Simulation summary

| Compound | Space group | System | expt. | Theory | Remark | Result |
|---|---|---|---|---|---|---|
| gallium monosulfide (GaS) | R-3m, rhombohedral | cobalt replacing sulfur, 1 in every 14 substituted | - | PBEsol+SOC | - | cell spin magnetic moment 0.998 Bohr magnetons; largest on-site spin moment 1.198 Bohr magnetons; maximum absolute site-resolved orbital moment m<sub>orb</sub> 0.801 Bohr magnetons |
| palmierite-type Ba3Nb2O8 | R-3m | Hf substituting for Nb, 1 in 4 | - | AM05 | - | calculated maximum gap around the Fermi energy 4.360 eV; calculated HOMO-LUMO gap 0.000 eV |
| HfTiSi | Pnma, orthorhombic | - | - | DFT-LDA | - | density of states N(E) averaged over approximately E<sub>F</sub> ± 0.4 eV 0.963 states/eV per atom |
| HfZrSnN | P-6m2 | - | - | r2SCAN meta-GGA | - | a-axis length 3.280 angstrom; lattice constant c 14.56 angstrom |
| Ir<sub>2</sub>ZnAl(110) | Fm-3m, cubic | 10.6-Å-thick slab | - | WC | doubtful: it includes the strain energy of another functional's geometry | surface energy 2.31 J/m^2 |
| CuCNS | P63mc | Fe substituting for Cu, 1 in 8 | - | DFT (PBEsol) | - | a-axis length 3.759 angstrom; lattice constant c 10.85 angstrom; mean shortest interatomic distance from the doping site 1.865 angstrom; lattice volume change on a per-atom basis -0.271 % |
| chalcopyrite copper indium disulfide | - | nickel replacing indium, 1 in every 10 substituted | undoped CuInS2 (I-42d): band gap = 1.53 eV (bulk) | HSE06 hybrid DFT | - | calculated maximum gap around the Fermi energy 0.558 eV; calculated HOMO-LUMO gap 0.558 eV; cell spin magnetic moment 3 Bohr magnetons; largest on-site spin moment 1.600 Bohr magnetons |
| MgCuP | P6<sub>3</sub>mc, hexagonal | - | - | HSE12s | - | calculated minimum direct band gap 1.263 eV |